Crystal; Symmetry; System; Functional; Result
WTiSi4; Cmme; -; DFT-r2SCAN; "density 6.946 g/cc; mean nearest-neighbour distance 2.621 Å; a 4.535 Å; lattice constant b 7.955 Å; unit-cell edge length c 9.120 Å; average distance from the Ti site to its 10 nearest neighbors 2.638 Å"
manganese bismuth chloride Mn2BiCl; P3m1; 3 GPa; DFT-PBE; "a 4.002 Å; unit-cell edge length c 6.320 Å; density 6.710 g/cc; mean nearest-neighbour distance 2.789 Å; minimum distance from Bi to its nearest neighbors 2.778 Å; longest Bi–neighbour distance in the first coordination sphere 2.778 Å"